DFT results

crystal	space group	functional	G_VRH [GPa]	isotropic Young's modulus in the Voigt–Reuss–Hill (VRH) scheme [GPa]	c11 [GPa]	c12 [GPa]	c44 [GPa]	νH
Cs₂CdPbBr₆	Fm-3m	PET-MAD-S 1.6 (machine-learned potential)	10.37	27.17	46.40	12.64	7.40	0.310